monoclinic potassium lithium thorium oxide K2Li2ThO4 [C2/m, no. 12], -1.5% (001) biaxial strain
functional: DFT-r2SCAN
lowest optical phonon at the zone centre (negative if imaginary): 86.48 cm⁻¹
mean electronic relative permittivity: 3.061
long-wavelength refractive index (mean over directions): 1.750

monoclinic C2Si3 [Cm, no. 8], +1.6% (001) biaxial strain
functional: DFT-r2SCAN
lowest optical phonon at the zone centre (negative if imaginary): 167.2 cm⁻¹

L12 Fe3Ga [Pm-3m, no. 221], +3% shear deformation between [001] and [110]
functional: DFT-PBEsol
lowest optical phonon at the zone centre (negative if imaginary): 191.8 cm⁻¹

hexagonal barium gallium silicide Ba2Ga3Si [P6/mmm, no. 191], -3% (11-20) biaxial strain
functional: DFT-HSE06
lowest optical phonon at the zone centre (negative if imaginary): 63.36 cm⁻¹